First-principles data

Within PBE0, Si2CN4 (Pc, #7) is found to have a computed widest gap near the Fermi level of 6.535 eV and a computed gap between filled and empty levels of 6.535 eV.

Within r2SCAN meta-GGA, a neutral missing U atom in uranium platinum carbide (U2PtC2) (I4/mmm, #139) (25 atoms per supercell) is found to have a density of states within about 0.4 eV of the Fermi level of 1.014 states/eV per atom, a spin polarisation near the Fermi level of 69.31 %, a net spin moment of the cell of 12.58 μB and a largest spin moment on one atom of 1.362 μB.

Ti substituting for Hf in BaHfN2 (P4/nmm) (1 in 8) was studied in DFT (PBEsol), where its substitution energy equals 0.24 eV.

Within r2SCAN meta-GGA, the (110) surface of GeTe2 (I-42d) (8.2 Å film) is found to have an ionization energy of 4.42 eV.

Fe3O4 (iron(II,III) oxide) (Cmcm, #63) was studied in HISS, where its largest spin moment on one atom equals 4.016 μB. In experiments on Fe3O4 (Fd-3m), the ordered moment is 3.82 μB (for Fe, A site, polarized neutron diffraction).

Within DFT (PBEsol), Ni5Pt3Ge3Si5 (Cm, #8) is found to have a density of states within about 0.4 eV of the Fermi level of 0.310 states/eV per atom.

NdFe4P12 (Im-3) was studied in optPBE-vdW, where its density of states within about 0.4 eV of the Fermi level equals 0.879 states/eV per atom, its spin polarisation near the Fermi level equals 27.37 % and its largest spin moment on one atom equals 2.910 μB.

Mg3NiIn3Ge2 (P31m) was studied in r2SCAN meta-GGA, where its lattice constant a equals 7.200 Å and its lattice constant c equals 3.955 Å.

Within SOGGA, the (110) surface of Hf-Ru-Fe-Ga compound HfRuFeGa (F-43m, #216) (t_film = 4.3 Å) (remark: doubtful: it includes the strain energy of another functional's geometry) is found to have a surface energy of 2.23 J/m2.

Within r2SCAN meta-GGA, the Ni-Ag-Cu compound NiAgCu4 (P-3m1, #164) is found to have a volume of 12.3 Å³/atom.

A S-on-O substitution (next to 1 Zn) in strontium zinc oxide (Sr2ZnO3) (Immm, #71) (1-in-15 replacement) was studied in DFT (PBEsol), where its substitution energy equals 2.25 eV.

The (101) surface of V-Co-Zn compound V2Co2Zn (P4/mbm, #127) (t_film = 9.9 Å) was studied in r2SCAN meta-GGA (remark: doubtful: the cells may be in different spin or electronic states, so their differences needn't come from the stated change), where its surface energy equals 2.68 J/m2.

An Ag-on-Pt substitution (next to 11 Pt and 1 Rh) in Rh-Pt compound RhPt8 (I4/mmm, #139) (1-in-24 replacement) was studied in DFT (PBEsol) (remark: doubtful: the average over energy may be far from the value at the Fermi level itself, and can even change the other way), where its density of states within about 0.4 eV of the Fermi level equals 1.520 states/eV per atom.

A W-on-Y substitution in y-yttrium disilicate (1-in-8 replacement) was studied in optB88-vdW, where its net spin moment of the cell equals 3 μB and its largest spin moment on one atom equals 2.451 μB.

Within HSE06 hybrid DFT, the (110) surface of Ru-Pt-Ni-Al compound RuPtNiAl3 (P4mm, #99) (t_film = 4.3 Å) is found to have a work function of 4.85 eV.

Within SCAN, cadmium copper oxide (CdCu2O3) (P2/m, #10) is found to have a density of states within about 0.4 eV of the Fermi level of 0.299 states/eV per atom.

Within HSE06 hybrid DFT, a (100) film of Fe-Pd-Ni compound Fe2Pd3Ni (film thickness ca. 12 Å, Miller indices {112} in the underlying tetragonal lattice, Ru substitution at the outermost Fe positions) is found to have a net magnetic moment of 1.41 μB/atom.

Within HSE06 hybrid DFT, a N-on-O substitution (site 1 of 2) in barium strontium oxide (Ba2SrO3) (Fddd, #70) (1-in-12 replacement) (remark: doubtful: differences from other cells or methods may come from unequal k-meshes, smearings or other settings) is found to have a largest spin moment on one atom of 0.847 μB.

The (010) surface of calcium lead telluride (CaPb2Te3) (Immm, #71) (t_film = 12.8 Å) was studied in vdW-DF3-opt1, where its computed smallest direct gap equals 1.328 eV.

the Ti-W-Ni compound Ti2WNi (Cmmm, #65) was studied in DFT-LDA, where its density of states within about 0.4 eV of the Fermi level equals 0.965 states/eV per atom.

Within MACE-MPA-0 (machine-learned potential), Ti substituting for Sb in LiTl2SbCl6 (C2/m) (1 in 4) is found to have a substitution energy of -3.09 eV.

Within r2SCAN meta-GGA, the (010) surface of sodium gallium iodide (Na4GaI5) (C2/m, #12) (t_film = 9.1 Å) is found to have a surface energy of 0.21 J/m2.

The (11-20) surface of sodium lithium copper fluoride (NaLiCuF6) (P312, #149) (t_film = 7.5 Å) was studied in HSE06 hybrid DFT (remark: doubtful: it includes the strain energy of another functional's geometry), where its surface energy equals 0.03 J/m2.

A neutral missing Fe atom in iron zirconium fluoride (FeZrF6) (Fm-3m, #225) (32 atoms per supercell) was studied in PBEsol+DMFT, where its largest lasting moment of a d shell in the paramagnet equals 4.851 μB and its largest instantaneous moment of a d shell equals 4.866 μB.